* Gd₂SnBr₂ (space group P-3m1): r2SCAN+rVV10 ΔE_Q(¹¹⁹Sn) 0.21 mm/s
* cesium stannate (Cs₂SnO₃) (space group Cmcm): r2SCAN+rVV10 ΔE_Q(¹¹⁹Sn) 0.58 mm/s
* KEuSnF6 (space group P-6): r2SCAN+rVV10 ΔE_Q(¹¹⁹Sn) 0.20 mm/s
* malayaite (CaSnSiO₅): r2SCAN+rVV10 ΔE_Q(¹¹⁹Sn) 1.55 mm/s